Simulation summary

clean Si(001)-2×1, band of the rock of PH2 bonded to Si (one mode per cell) at the reacting site after the step PH3(g) → PH2* + H* (at the two atoms of one dimer (bare Si and bare Ge)), 2.4 nm² cell by rev-vdW-DF2 (remark: not checked against measurements; the product may have lower forms) → infrared intensity (per cell, field normal to the surface) 2.1 km/mol
α-cristobalite SiO2(101) surface with 4.9 single silanol groups per nm², band of the twist of CH2 bonded to C and Si (mixed with the rock of CH3 bonded to C; the higher in wavenumber of 2 such; one mode per cell) at the reacting site after the step O-H* + Si(nPr)Cl3 → O-Si(nPr)Cl2* + HCl, in-plane cell area of 1.6 nm² by r2SCAN+rVV10 (remark: not checked against measurements; the product may have lower forms) → infrared intensity (per cell, field normal to the surface) 0.4 km/mol